We ran r2SCAN meta-GGA on rhombohedral Al4Ir2Co [R-3m] and found that its magnetic moment at the Co site is 1.11 μB.

When trigonal WNaCsBr6 [P-31c] is calculated with r²SCAN+U+rVV10, the magnetic moment at the W site is 1.41 μB.

We ran r²SCAN+U+rVV10 on TlPbMn2Cl8 [P-3] and found that its magnetic moment at the Pb site is -0.12 μB and its magnetic moment at the Mn site is 4.18 μB.

When tetragonal Al2Ni9Si [P4/mmm] is calculated with r2SCAN meta-GGA, the magnetic moment at the Al site is -0.03 μB and the magnetic moment at the Si site is -0.03 μB.